Calculated properties

With r²SCAN, we obtain for an In atom (bonded to 6 O at 2.05 to 2.33 Å) in InGaZnO₄ in a low-density amorphous state at 4.75 g/cm³ (quenched sample no. 1, free of defects) (remark: such values missed their lab check, which had only other elements; a learned potential made the glass) a C_Q(¹¹⁵In) of -241 MHz and an electric-field-gradient (EFG) asymmetry η of 0.61.
Calculations on an In atom (bonded to 6 O; 3.77 Å from the defect) at an O vacancy holding one H (charge +1; as H on metal; the missing O was bonded to 2 In and 2 Ga; nearest metals Ga at 1.8 Å, Ga at 2.0 Å, In at 2.3 Å, In at 2.4 Å and Ga at 3.4 Å) in amorphous InGaZnO_x (In/Ga/Zn molar ratio 4/1/1) with LAK on r2SCAN geometries (remark: such values missed their lab check, which had only other elements; a learned potential made the glass) yield a C_Q(¹¹⁵In) of -188 MHz.